Calculated properties

pyridine adsorbed on bare zinc-blende ZnS(110), undissociated, 0.82 molecules/nm² / r²SCAN+rVV10 (remark: this method missed its lab check) / adsorption energy (negative if bound): -1.32 eV
N<sub>2</sub>H<sub>4</sub> adsorbed on Mo(110) with a precoverage of 12.5 CO nm⁻², in-plane cell area 1.12 nm² / r²SCAN+rVV10//rev-vdW-DF2 (remark: the same calculation in rev-vdW-DF2 missed its lab check on clean surfaces) / adsorption energy (negative if bound): -2.14 eV / change in adsorption energy from the clean surface (positive if weaker): -0.26 eV
Rh(acac)(CO)2 adsorbed on Rh(211) precovered with 1.7 acac per nm², 1.78 nm² cell, acac: acetylacetonate / RPBE//rev-vdW-DF2 (remark: the same calculation in rev-vdW-DF2 missed its lab check on clean surfaces) / adsorption energy (negative if bound): -0.99 eV
RuCl₂(CO)₃ on O-precovered Ru(0001) (7.9 O/nm²), 1.02 nm² cell / optB88-vdW//rev-vdW-DF2 (remark: the same calculation in rev-vdW-DF2 missed its lab check on clean surfaces) / adsorption energy (negative if bound): -2.76 eV
atomic Cl adsorbed on Si-terminated NiSi2(111) precovered with 3.5 CH3 per nm², 1.15 nm² cell / optB88-vdW//rev-vdW-DF2 (remark: the same calculation in rev-vdW-DF2 missed its lab check on clean surfaces) / adsorption energy (negative if bound): -3.56 eV / change in adsorption energy from the clean surface (positive if weaker): 0.01 eV
CH2NH adsorbed on Al-terminated NiAl(100) / r²SCAN+rVV10//rev-vdW-DF2 (remark: the same calculation in rev-vdW-DF2 missed its lab check) / adsorption energy (negative if bound): -3.07 eV / formation energy (against CH4(g), NH3(g) and H2(g)): -0.39 eV
RuCp2 adsorbed on bare tetragonal W2N(001), of the β-Mo2N type, undissociated, 0.68 molecules/nm² / r²SCAN+rVV10 (remark: this method missed its lab check; partly dissociated, with a bond stretched by over 18%; the surface is metastable, as it has a lower form) / adsorption energy (negative if bound): -4.12 eV
NO adsorbed on the (131) surface of C54-phase TiSi<sub>2</sub> with mixed Si/Ti termination (lattice parameters a < b < c) / optB88-vdW//rev-vdW-DF2 (remark: the same calculation in rev-vdW-DF2 missed its lab check) / adsorption energy (negative if bound): -3.78 eV / formation energy (against NH3(g), H2O(g) and H2(g)): 0.32 eV